{"compound": "Ti3AlC(001)/amorphous HfO2/Ti3AlC(001)", "system": "added F atom (bonded to 1 Al at 1.95 Å and 2 Hf at 2.28 to 2.30 Å; 1.8 Å into the amorphous HfO2 from the electrode's outer plane) at F on O's site (1.8 Å into the amorphous HfO2 from the electrode's outer plane) in a stack", "method": "r2SCAN ΔSCF", "remark": "atoms' shifts narrowly missed their lab check; one small model of the interface; the stack's own moments are left out; the oxide's binding energies are probably too high", "core-level F 1s binding energy (from the Fermi level, calibrated to one measured line) [eV]": 686.70}